The etch step (*Si)GeHCl2 + HF(g) + H2O(g) → *SiH + GeHCl2F(g) + H2O(g) (HF breaking the last Ge-Si back bond, with H2O as the proton's relay) on hydrogen-terminated silicon (111) with one Si-H bond per top-layer atom (supercell cross-section 1.15 nm²) was studied in transition-state theory on HSE06-D3(BJ)//r2SCAN+rVV10 with a CCSD(T) cluster correction (remark: r2SCAN+rVV10 missed its lab check on barriers), where its log₁₀[k(25 °C)/s⁻¹] for reaction from the adsorbed complex equals -29.7, its log₁₀[k(250 °C)/s⁻¹] for reaction from the adsorbed complex equals -12.3 and its log₁₀[k(600 °C)/s⁻¹] for reaction from the adsorbed complex equals -3.1.